| crystal | case | method | remark | d_min(Hf–O) [Å] | longest Hf–O bond length [Å] | d_Hf-F [Å] | distance from surface Hf to the bonded Cl atom of the adsorbate [Å] |
|---|---|---|---|---|---|---|---|
| amorphous HfO2 with 6.7 F per nm² | surface Hf atom (bonded to 5 O and F, and to Cl of the adsorbate; 3.3 Å below the adsorbate-free surface's top heavy atom) beside intact adsorbed BCl3, coverage 0.84 per nm² | r2SCAN+rVV10 | one small patch, and a learned potential made the glass; the surface is metastable, as it has a lower form | 1.98 | 2.53 | 2.10 | 2.62 |